DFT results

Pt5TlSi (space group P4/mmm), r2SCAN structure | HSE06 hybrid DFT | average Fermi velocity: 7.75 ×10⁵ m/s
hcp strontium (space group P6_3/mmc), r2SCAN lattice parameters and atomic positions | r2SCAN meta-GGA | average Fermi velocity: 4.70 ×10⁵ m/s